At the PET-OMat-S (machine-learned potential) level, Ga6Al2P2SiSb5 [Amm2] (far pair) shows a pair association energy (negative favors association) of 0.188 eV.